crystal; system; method; remark; number of broken back bonds in the cell
H adsorbed on clean ZrN(100), coverage 28.6 nm⁻²; 0.84 nm² cell; r2SCAN+rVV10; a rebuilt layer, which a real surface needn't reach; 12
m-WO3(001), clean before modification, with 0.9 O nm⁻² converted to 2 Br each; 1.08 nm² cell; r2SCAN+rVV10; -; 0
(001) surface of anatase TiO2, initially bare, after O→S exchange of 5.5 per square nanometre; 1.28 nm² cell; r2SCAN+rVV10; the starting surface has a lower form; 0
rearranged form of fluorinated α-Al2O3(1-102), with terminal F and bridging F, after replacing 0.8 O per nm² by 2 F each; 1.22 nm² cell; r2SCAN+rVV10; a rebuilt layer, which a real surface needn't reach; 14
hydroxylated hexagonal La2O3(0001) (rearranged, surface OH) with 3.3 HCl/nm² adsorbed; 1.20 nm² cell; r2SCAN+rVV10; a rebuilt layer, which a real surface needn't reach; 14
diamond(111), with one H on each top C atom, after replacing 1.1 H per nm² by Cl; 0.88 nm² cell; r2SCAN+rVV10; -; 0
0.9 HBr nm⁻² on initially bare 4H-SiC(11-20); 1.07 nm² cell; r2SCAN+rVV10; -; 0
TiO2-terminated (001) face of tetragonal SrTiO3, bare to begin with, after each of 5.0 O per nm² is replaced by 2 Cl; 1.21 nm² cell; r2SCAN+rVV10; a rebuilt layer, which a real surface needn't reach; 7
H adsorbed on clean GaAs(110), coverage 8.9 nm⁻²; 1.35 nm² cell; r2SCAN+rVV10; -; 0
clean rutile SnO2(110) surface with 1.6 H nm⁻² adsorbed; 1.29 nm² cell; r2SCAN+rVV10; "electrons probably enter the slab's conduction band, so it's sensitive to the cell and method; sensitive to the slab's thickness"; 0
hydroxylated monoclinic ZrO2(001), with 7.5 bridging OH per nm², after replacing 0.9 OH per nm² by Br; 1.07 nm² cell; r2SCAN+rVV10; -; 0
initially bare bixbyite Y2O3(111), after adsorbing 3.1 HBr per nm²; 1.94 nm² cell; r2SCAN+rVV10; a rebuilt layer, which a real surface needn't reach; 2
GaN(0001), with NH2 on three in four of the top Ga atoms and NH3 on the rest, after adsorbing 1.0 HF per nm²; 1.05 nm² cell; r2SCAN+rVV10; the polar slab has an unscreened field; 0
initially bare InP(110), after adsorbing 5.4 Br per nm²; 1.47 nm² cell; r2SCAN+rVV10; a rebuilt layer, which a real surface needn't reach; 6
initially bare Nb(110), after adsorbing 19.6 O per nm²; 0.92 nm² cell; r2SCAN+rVV10; a rebuilt layer, which a real surface needn't reach; 6